{"formula": "low-density amorphous InGaZnO4 (5.24 g/cm³)", "case": "O atom (bonded to 1 Ga and 2 Zn; 3.44 Å from the defect) at an O vacancy (charge +2; the missing O was bonded to 1 In, 1 Ga and 1 Zn; nearest metals Ga at 2.1 Å, In at 2.4 Å, Zn at 2.4 Å, Zn at 2.8 Å and In at 3.2 Å)", "xc": "HSE06 on r2SCAN geometries", "remark": "such values missed their lab check; a learned potential made the glass", "electric quadrupole coupling constant C_Q of the O-17 nucleus [MHz]": 4.38}
{"formula": "bare W(110)", "case": "surface W atom (bonded to H and 10 W, and to C of the adsorbate; level with the adsorbate-free surface's top heavy atom; one of 3 alike) beside reacted GaMe3 (split into CH3Ga (on W) and 2 × CH3 (on W)), coverage 0.88 per nm²", "xc": "PBEsol ΔSCF on r2SCAN+rVV10 geometries", "remark": "its lab check passed, but had no case like this; other products may be lower", "BE(W 4f7/2) relative to the Fermi edge with single-line experimental calibration [eV]": 31.26, "W 4f7/2 relative binding energy (substrate line set to zero) [eV]": -0.13}
{"formula": "anatase TiO2(001) bearing 4.7 terminal OH groups per nm², after uptake of 3.1 HCl per nm²", "case": "reaction HCl(g) → HCl(surface, split or whole), periodic surface cell, 1.28 nm² in area", "xc": "HSE06//r2SCAN+rVV10", "remark": "not checked against measurements", "cumulative average reaction energy up to this coverage, starting from zero [eV]": -0.76, "average ΔE of reaction over the coverage range from 1.6 per nm² to the present coverage [eV]": -0.78}
{"formula": "wurtzite-structure GaN with 50% of its cation sites occupied by Sc", "case": "unstressed, one Ga24Sc24N48 SQS, uniform polarity inversion across the flat-layer hexagonal state", "xc": "GGA-PBEsol", "remark": "the same calculation in r2SCAN+rVV10 missed its lab check; real films switch at far lower fields", "Ec,int from the path's maximum slope, forward direction [MV/cm]": 7.0, "intrinsic coercive field from max. dE/dP along the path, backward switching [MV/cm]": 6.9}
{"formula": "cobalt disilicide", "sg": "Fm-3m, No. 225", "case": "free-standing (111) nanofilm (thickness 1.23 nm), 12-atomic-layer slab, Si-terminated on both sides, unrelaxed spacing of 0.77 Å to the subsurface Co layer, ordered O adlayer (8.2 atoms/nm²) on the top surface, T = 300 K, transport along [10-1], projected onto atomic spheres", "xc": "r²SCAN", "layer-resolved ballistic conductance fraction (layer 12 from the top, Si plane) [%]": 4.2}
{"formula": "gas-phase dissociation GeH3(OSiMe3) → GeH2(OSiMe3) + H", "xc": "ωB97M-V//ωB97X-D3(BJ)", "remark": "not checked against measurements", "bond dissociation energy D_0 [eV]": 3.49}
{"formula": "amorphous multicomponent oxide with In, Ga and Zn cations in a mole ratio of 1:1:4", "case": "Zn atom (bonded to 4 O; to 5 O without the defect; 3.47 Å from the defect) at an O vacancy (charge 0; the missing O was bonded to 4 Zn; nearest metals Zn at 1.5 Å, Zn at 1.8 Å, Zn at 1.9 Å, Zn at 2.8 Å and Zn at 3.3 Å)", "xc": "r²SCAN", "remark": "such values missed their lab check; a learned potential made the glass", "⁶⁷Zn quadrupole coupling C_Q (eQV_zz/h) [MHz]": 40.2, "quadrupolar asymmetry parameter ηQ": 0.56}
{"formula": "the gas-phase dissociative ionization e⁻ + HfPh(OMe)3 → Hf(OMe)3 + Ph⁺ + 2 e⁻", "xc": "PBE0-D3(BJ)//ωB97X-D3(BJ)", "remark": "not checked against measurements", "thermochemical threshold at 0 K [eV]": 11.96}
{"formula": "AlN(0001)-2x2 (clean, with Al adatoms)", "case": "reaction Al(CH3)3(g) → Al(CH3)2* + CH3* (dissociative adsorption; Al(CH3)2 goes to the Al rest atom and CH3 to the Al adatom) at an adatom and the nearest rest atom (bare Al and bare Al), simulation box cross-sectional area: 1.00 nm2", "xc": "r2SCAN+rVV10", "remark": "its k-points omit Γ, so the gap may be too wide", "calculated E_gap (thin slab, incl. surface states, before reaction) [eV]": 1.51, "calculated final-state thin-slab band gap (products adsorbed, surface states included) [eV]": 0.98}
{"formula": "electron-attachment-induced cleavage of vapor-phase SeHF into neutral SeH and the atomic fluorine anion", "xc": "PBE0-D3(BJ)//ωB97X-D3(BJ)", "remark": "not checked against measurements", "thermochemical threshold at 0 K [eV]": -0.02}
{"formula": "one Ir atom on free-standing monolayer InSe with one Se vacancy in the upper face", "xc": "rev-vdW-DF2 on r2SCAN+rVV10 geometries", "remark": "not checked against measurements", "penetration barrier through the sheet from the most stable site [eV]": 3.06}
{"formula": "splitting of CHNH* into CH* and NH* on the Mo3Si(110) surface with silicon as the outermost layer", "xc": "harmonic transition-state theory on optB88-vdW//rev-vdW-DF2", "remark": "the same calculation in rev-vdW-DF2 missed its lab check on barriers", "log10 of the forward rate constant in s⁻¹ at 200 °C": 4.0, "log10 of the forward rate constant in s⁻¹ at 300 °C": 5.6, "log10 of the forward rate constant in s⁻¹ at 400 °C": 6.8, "common logarithm of the rate constant of the back reaction in s⁻¹ per site, at 300 °C and unit coverages": 1.6}
{"formula": "gas-phase reaction Te(NEtMe)2 → TeH(NEtMe) + MeN=CHMe", "xc": "PBE0-D3(BJ)", "remark": "not checked against measurements", "298 K reaction enthalpy [kJ mol⁻¹]": 57.6, "ΔS of reaction at T = 298 K and p = 1 bar [J/(mol K)]": 190}
{"formula": "Ga(NMe2)3 adsorbed on hydroxylated wurtzite ZnO(0001), with 5.6 bridging OH per nm²", "case": "molecularly adsorbed at 0.92 per nm²", "xc": "r2SCAN+rVV10", "remark": "not checked against measurements; the slab has an unscreened polarization field; counts from the monomer, though the vapour can be largely dimers; a bond of the surface opens", "adsorption energy, negative when adsorption is favourable [eV]": -3.71}
{"formula": "reaction Al(N(CH3)2)2* → Al(N(CH3)2)* + N(CH3)2* on Al-terminated Al3Ta(110)", "xc": "rev-vdW-DF2", "remark": "this method missed its lab check", "energy barrier for the surface reaction from the adsorbed initial state [eV]": 1.03}
{"formula": "magnesium oxide", "sg": "Fm-3m, No. 225", "case": "(311) slab, Mg atom 0.52 Å below the topmost atom on the O-terminated face of a relaxed 16.4 Å thick (1×1) slab, opposite face Mg-terminated, cleaved between planes 0.63 Å apart", "xc": "r²SCAN", "remark": "may depend on the slab's thickness", "vertical shift from the bulk lattice site (positive towards the vacuum) [Å]": -0.01, "displacement parallel to the surface from the ideal bulk site [Å]": 0.15, "q_Bader [e]": 1.67, "minimum Mg-O distance [Å]": 1.943, "atomic moment μat [μ_B]": 0.00}